DFT results

Compound & Symmetry & Method & Result \\
\hline
Nb$_{3}$TeBr$_{7}$ & P3m1, No. 156 & r2SCAN+rVV10 & theoretical density 5.34 g/cm3; formation energy ΔE$_{cp}$ relative to the most competing phases 6 meV/atom; atomisation energy per atom 4.09 eV/atom \\
ScNb$_{2}$B$_{4}$C & R$\bar{3}$m, No. 166 & PBEsol & theoretical density 6.08 g/cm3; DOS at the Fermi level 0.37 per eV per atom \\
CsAg & Fm$\bar{3}$m, No. 225 & r2SCAN & theoretical density 3.64 g/cm3; atomisation energy per atom 1.61 eV/atom \\
Ca$_{3}$Re$_{2}$N$_{6}$ & I4/mmm, No. 139 & PBEsol & theoretical density 6.78 g/cm3; DOS at the Fermi level 0.28 per eV per atom \\